When ordered Hf0.5Zr0.5Al3 (space group I4mm) is calculated with DFT-r2SCAN, the average Bader charge of Hf is 0.71 e, the average Bader charge of Zr is 0.82 e and the average Bader charge of Al is -0.26 e. We ran DFT-r2SCAN on Li2CaMg10 (space group Fmmm) and found that its average Bader charge of Li is 0.83 e and its average Bader charge of Ca is 1.33 e. We ran DFT-r2SCAN on Sc2ZrP (space group Cmcm) and found that its average Bader charge of Sc is 1.22 e, its average Bader charge of Zr is -0.25 e and its average Bader charge of P is -2.20 e. When SrVO2(SeO3)F (space group Pbca) is calculated with DFT-r2SCAN, the average Bader charge of Sr is 1.72 e, the average Bader charge of V is 2.30 e, the average Bader charge of Se is 2.12 e, the average Bader charge of O is -1.07 e and the average Bader charge of F is -0.80 e. We ran DFT-r2SCAN on Ta7Ir (space group Pm-3) and found that its average Bader charge of Ta is 0.33 e and its average Bader charge of Ir is -2.28 e. When Ta3Cr8Al (space group P3m1) is calculated with DFT-r2SCAN, the average Bader charge of Ta is 0.68 e, the average Bader charge of Cr is -0.38 e and the average Bader charge of Al is 1.01 e. When ordered Mg0.25Zn0.75Ag (space group P4/mmm) is calculated with DFT-r2SCAN, the average Bader charge of Mg is 1.59 e, the average Bader charge of Ag is -0.56 e and the average Bader charge of Zn is 0.22 e. When SrAt2·2H2O (space group C2/c) is calculated with DFT-r2SCAN, the average Bader charge of Sr is 1.65 e, the average Bader charge of O is -1.28 e, the average Bader charge of H is 0.59 e and the average Bader charge of At is -0.73 e. When FeSbAs (space group P21/c) is calculated with DFT-r2SCAN, the average Bader charge of Fe is 0.25 e, the average Bader charge of Sb is 0.16 e and the average Bader charge of As is -0.41 e. We ran DFT-r2SCAN on ScTaAl2 (space group P4/mmm) and found that its average Bader charge of Sc is 1.15 e, its average Bader charge of Ta is -0.28 e and its average Bader charge of Al is -0.43 e. When Pb2VO(SeO3)3 (space group P21/c) is calculated with r2SCAN+U, the average Bader charge of Pb is 1.51 e, the average Bader charge of V is 2.17 e, the average Bader charge of Se is 2.07 e and the average Bader charge of O is -1.14 e. We ran r2SCAN+rVV10 on Sr2Ag2BiAs (space group P-6m2) and found that its average Bader charge of Sr is 1.43 e, its average Bader charge of Ag is -0.34 e, its average Bader charge of Bi is -0.95 e and its average Bader charge of As is -1.24 e. When Sc5PtIn4 (space group P4/mmm) is calculated with DFT-r2SCAN, the average Bader charge of Sc is 1.37 e, the average Bader charge of Pt is -1.92 e and the average Bader charge of In is -1.24 e. We ran DFT-r2SCAN on Ir4Ge5 (space group P-4c2) and found that its average Bader charge of Ir is -0.70 e and its average Bader charge of Ge is 0.56 e. When HfNiB4 (space group Pbam) is calculated with DFT-r2SCAN, the average Bader charge of Hf is 1.94 e, the average Bader charge of Ni is 0.23 e and the average Bader charge of B is -0.54 e. When Y6IrO12 (space group R-3) is calculated with DFT-r2SCAN, the average Bader charge of Y is 2.24 e, the average Bader charge of Ir is 2.31 e and the average Bader charge of O is -1.31 e. When VCoB2 (space group Pnma) is calculated with DFT-r2SCAN, the average Bader charge of V is 1.33 e, the average Bader charge of Co is -0.16 e and the average Bader charge of B is -0.59 e. We ran DFT-r2SCAN on bismuth oxyfluoride (space group R-3m) and found that its average Bader charge of Bi is 2.08 e, its average Bader charge of O is -1.26 e and its average Bader charge of F is -0.81 e. When Ba4AsPBr2 (space group P2/m) is calculated with r2SCAN+rVV10, the average Bader charge of Ba is 1.37 e, the average Bader charge of As is -1.86 e, the average Bader charge of P is -1.90 e and the average Bader charge of Br is -0.85 e. We ran r2SCAN+rVV10 on AgTe (space group C2/m) and found that its average Bader charge of Ag is 0.13 e and its average Bader charge of Te is -0.13 e. We ran DFT-r2SCAN on SrY3Rh8 (space group R3m) and found that its average Bader charge of Sr is 1.23 e, its average Bader charge of Y is 1.68 e and its average Bader charge of Rh is -0.78 e. When La3Zn2Sn (space group P-3m1) is calculated with DFT-r2SCAN, the average Bader charge of La is 1.19 e, the average Bader charge of Zn is -0.98 e and the average Bader charge of Sn is -1.61 e. We ran DFT-r2SCAN on Mg6RhCu2 (space group P-3m1) and found that its average Bader charge of Mg is 1.34 e, its average Bader charge of Rh is -2.57 e and its average Bader charge of Cu is -2.74 e. We ran DFT-r2SCAN on Y2ThSi4 (space group Immm) and found that its average Bader charge of Y is 1.52 e, its average Bader charge of Th is 1.58 e and its average Bader charge of Si is -1.16 e.